{"compound": "Y2ScAlO6", "space_group": "R-3, no. 148", "system": "+0.8% uniaxial deformation along [0001]", "method": "DFT (PBEsol)", "total energy per atom referenced to zero strain [meV per atom]": 0.408, "σ_uniaxial (tensile > 0) [GPa]": 1.780}
{"compound": "Al5Sb3Se3", "space_group": "Pmm2", "system": "+2.4% uniaxial strain along [010]", "method": "SevenNet-l3i5 (machine-learned potential)", "total energy per atom referenced to zero strain [meV per atom]": 2.628, "σ_uniaxial (tensile > 0) [GPa]": 1.177}
{"compound": "ScAuAl", "space_group": "P-62c", "system": "+0.8% biaxial strain in the (10-10) plane", "method": "DFT (PBEsol)", "remark": "doubtful: the k-mesh, or the interpolation on it, may be too coarse", "total energy per atom referenced to zero strain [meV per atom]": 1.259}
{"compound": "ZnSe", "space_group": "P63mc, no. 186", "system": "-2.4% uniaxial deformation along [11-20]", "method": "r2SCAN meta-GGA", "total energy per atom referenced to zero strain [meV per atom]": 3.479, "σ_uniaxial (tensile > 0) [GPa]": -2.070}
{"compound": "TaCo2Al", "space_group": "Fm-3m", "system": "+1% biaxial strain in the (001) plane", "method": "EAM (force field)", "total energy per atom referenced to zero strain [meV per atom]": 0.050, "mean biaxial stress (tension positive) [GPa]": 0.147}
{"compound": "BTe", "space_group": "Fmm2, no. 42", "system": "sheared by +2.25% between the [010] and [100] axes", "method": "DFT-LDA", "total energy per atom referenced to zero strain [meV per atom]": 0.653, "τ [GPa]": 0.452}
{"compound": "Si2H2Cl4", "space_group": "P21/c, no. 14", "system": "+1.5% [001] uniaxial strain, lateral dimensions fixed", "method": "rVV10", "total energy per atom referenced to zero strain [meV per atom]": 0.195, "σ_uniaxial (tensile > 0) [GPa]": 0.183}
{"compound": "PdAu", "space_group": "R-3m, no. 166", "system": "(11-20) in-plane biaxial strain of +3%", "method": "EAM (force field)", "total energy per atom referenced to zero strain [meV per atom]": 17.21, "mean biaxial stress (tension positive) [GPa]": 5.743}